Simulation summary

1. hexagonal lutetium manganite in P63cm, hexagonal: SCAN spin magnetic moment of Mn 3.13 Bohr magnetons [experimental value: ordered moment 3.7 μB (hexagonal, for Mn, 4.2 K)]